clean copper (111) surface, ordered monolayer of the carboxylic acid C7H6O2 (R-COOH → RCOO* + ½ H2, R = phenyl), packing density 3.64 molecules/nm², 1 per supercell
functional: BEEF-vdW on rev-vdW-DF2 geometries
remark: this kind of calculation missed its lab check; such changes were mostly too negative
change in work function on coating: -0.93 eV